Formula; Case; Theory; Remark; Electrostatic potential step (vacuum above minus below) [V]
GaS monolayer on a polar CuInP2S6 monolayer; GaS on the polar layer's Cu-free face, √3×√3 on 1×1 cells twisted by 30°, polar layer strained to fit with its dipole pointing away from the interface; HSE06-D3(BJ) on r2SCAN+rVV10 geometries; not checked against measurements; -0.503
PtS2 monolayer on a polar CuInP2S6 monolayer; (√3×√3)R30° on (1×1), polar layer strained to fit, with PtS2 on its Cu-bearing face and its dipole pointing toward that face; HSE06-D3(BJ) on r2SCAN+rVV10 geometries; not checked against measurements; 0.513
2D heterojunction of monolayer WS2 and polar α-In2Se3-structured monolayer Al2Se3; cells: 2×2 on √3×√3, twist: 30°, polar layer: strained to match, dipole away from WS2, sixfold side at the interface; HSE06-D3(BJ) on r2SCAN+rVV10 geometries; not checked against measurements; -2.038